beta-germanium nitride in P6₃/m, No. 176, neutral N vacancy defect (site 1 of 2), 28 atoms per supercell / optB86b-vdW (remark: doubtful) / net spin magnetization integrated over the cell: 0.480 μB / largest single-site spin moment (m_max): 0.080 μB
YLuO3 in P-3m1, Sr substituting for Lu, 1 in 6 / revPBE (remark: doubtful: a missing or small moment may come from starting with too little spin, or none) / net spin magnetization integrated over the cell: 0.000 μB / largest single-site spin moment (m_max): 0.000 μB
alpha-Ga₄GeO₈, neutral Ga vacancy defect (6-fold site), 26 atoms per supercell / PBEsol+D3(BJ) / net spin magnetization integrated over the cell: 3 μB / largest single-site spin moment (m_max): 0.400 μB
InGaAlAs₃ in P3m1, No. 156, Si replacing Al, x_Si = 25% / DFT (LDA) (remark: doubtful) / net spin magnetization integrated over the cell: 0.000 μB / largest single-site spin moment (m_max): 0.000 μB
Pb₂F₂ClBr in P4mm, No. 99, S replacing Cl, 1 out of 4 / RPBE / net spin magnetization integrated over the cell: 1 μB / largest single-site spin moment (m_max): 0.499 μB
ordered Si₀.₅Ge₂.₅N₄ in Pm, No. 6, neutral N vacancy defect (site 2 of 8), 28 atoms per supercell / DFT (PBEsol) / net spin magnetization integrated over the cell: 1 μB / largest single-site spin moment (m_max): 0.123 μB
ordered ZnS₀.₄Te₀.₆ in Cm, No. 8, neutral Zn vacancy defect (site 2 of 5), 30 atoms per supercell / DFT (PBE) (remark: doubtful) / net spin magnetization integrated over the cell: 0.000 μB
titanium dioxide-II in Pbcn, No. 60, neutral Ti vacancy defect, 24 atoms per supercell / DFT (PBEsol) / net spin magnetization integrated over the cell: 4 μB / largest single-site spin moment (m_max): 0.395 μB
InGaO₃ in P6₃/mmc, No. 194, Cd replacing Ga, 1 out of 6 / vdW-DF-C09 / net spin magnetization integrated over the cell: 0.997 μB / largest single-site spin moment (m_max): 0.146 μB
MnS in R-3m, Cu substituting for Mn, 1 in 14 / DFT (LDA) / net spin magnetization integrated over the cell: 4 μB / largest single-site spin moment (m_max): 4.091 μB
CuPt-ordered Ga2PAs in R3m, neutral As vacancy, 28-atom cell / DFT (PBE) (remark: doubtful) / net spin magnetization integrated over the cell: 0.363 μB / largest single-site spin moment (m_max): 0.030 μB
MnZnF4 in Cmmm, neutral Mn vacancy, 24-atom cell / PBE+U / net spin magnetization integrated over the cell: 13 μB / largest single-site spin moment (m_max): 4.735 μB
BaSr₂Ti₃O₉ in P3̄m1, No. 164, neutral Ti vacancy defect (site 1 of 2), 30 atoms per supercell / DFT (r2SCAN) / net spin magnetization integrated over the cell: 4 μB / largest single-site spin moment (m_max): 0.891 μB
Sr₂TiMnO₆ in I4/m, No. 87, neutral Ti vacancy defect, 40 atoms per supercell / DFT (LDA) / net spin magnetization integrated over the cell: 8 μB / largest single-site spin moment (m_max): 1.665 μB
Na₂CoAlO₄ in C2/m, No. 12, neutral Co vacancy defect, 32 atoms per supercell / revPBE / net spin magnetization integrated over the cell: 3 μB / largest single-site spin moment (m_max): 0.818 μB
pyrophanite (manganese titanate), Sb replacing Ti, 1 out of 8 / DFT (PBE) / net spin magnetization integrated over the cell: 1 μB / largest single-site spin moment (m_max): 4.616 μB
wurtzite CdSe in P63mc, neutral Cd vacancy, 36-atom cell / DFT (LDA) (remark: doubtful) / net spin magnetization integrated over the cell: 0.434 μB / largest single-site spin moment (m_max): 0.082 μB
rock-salt SrTe in Fm-3m, Sb substituting for Te, 1 in 16 / DFT (LDA) (remark: doubtful) / net spin magnetization integrated over the cell: 0.222 μB / largest single-site spin moment (m_max): 0.123 μB
HfTi₂GeO₈ in P2/m, No. 10, neutral O vacancy defect (next to 1 Hf and 2 Ti), 24 atoms per supercell / RPBE / net spin magnetization integrated over the cell: 0.000 μB / largest single-site spin moment (m_max): 0.386 μB
LaYAl₂O₆ in R32, No. 155, Pb replacing Al, 1 out of 8 / DFT (LDA) / net spin magnetization integrated over the cell: 1 μB / largest single-site spin moment (m_max): 0.139 μB
2H-molybdenum disulfide, Fe replacing Mo, 1 out of 8 / DFT (r2SCAN) / net spin magnetization integrated over the cell: 2.001 μB / largest single-site spin moment (m_max): 2.278 μB
GaAl₂N₃ in P3m1, No. 156, C replacing N (next to 4 Al), 1 out of 12 / PBE+D3 (remark: doubtful: the moment doesn't fit the electron count, so bands are partly filled on this k-mesh) / net spin magnetization integrated over the cell: 0.830 μB / largest single-site spin moment (m_max): 0.430 μB
Ga₄Al₂N₃P₃ in P3m1, No. 156, Cd replacing Ga (site 1 of 4), 1 out of 12 / DFT (LDA) (remark: doubtful) / net spin magnetization integrated over the cell: 0.037 μB / largest single-site spin moment (m_max): 0.005 μB
SnGe₂Si₃N₈ in Pm, No. 6, neutral N vacancy defect (site 8 of 8), 28 atoms per supercell / HSE03 (remark: doubtful) / net spin magnetization integrated over the cell: 0.002 μB / largest single-site spin moment (m_max): 0.001 μB
Hf₂N₂S in P3̄m1, No. 164, vanadium replacing Hf, 1 out of 12 / DFT (LDA) (remark: doubtful: the moment doesn't fit the electron count, so bands are partly filled on this k-mesh) / net spin magnetization integrated over the cell: 0.839 μB / largest single-site spin moment (m_max): 0.747 μB
theta-alumina in C2/m, No. 12, neutral Al vacancy defect (6-fold site), 30 atoms per supercell / DFT (PBEsol) / net spin magnetization integrated over the cell: 3 μB / largest single-site spin moment (m_max): 0.428 μB
boron subphosphide in R3̄m, No. 166, Se replacing P, 1 out of 4 / PBEsol+D3(BJ) (remark: doubtful) / net spin magnetization integrated over the cell: 0.239 μB / largest single-site spin moment (m_max): 0.055 μB
ordered GaP₀.₇₅As₀.₂₅ in P4̄m2, No. 115, neutral P vacancy defect (site 2 of 2), 32 atoms per supercell / PW91 (remark: doubtful) / net spin magnetization integrated over the cell: 0.001 μB / largest single-site spin moment (m_max): 0.000 μB
beta-BaFe₂S₄, neutral Ba self-interstitial, 28 atoms per supercell / DFT (PBE) / net spin magnetization integrated over the cell: 0.004 μB / largest single-site spin moment (m_max): 2.498 μB
aluminum chloride in C2/m, No. 12, Zn replacing Al, doped with 25% zinc and biaxially strained by -1.5% in the (001) plane / PBE+D3(BJ) / net spin magnetization integrated over the cell: 0.999 μB / largest single-site spin moment (m_max): 0.069 μB
zinc-blende indium nitride, neutral In vacancy defect, 32 atoms per supercell / DFT (PBEsol) / net spin magnetization integrated over the cell: 3.075 μB / largest single-site spin moment (m_max): 0.422 μB
Nb₄Co₄Sn₃Pb in P4̄3m, No. 215, neutral Co vacancy defect, 24 atoms per supercell / PBE+rVV10L (remark: doubtful) / net spin magnetization integrated over the cell: 0.383 μB / largest single-site spin moment (m_max): 0.060 μB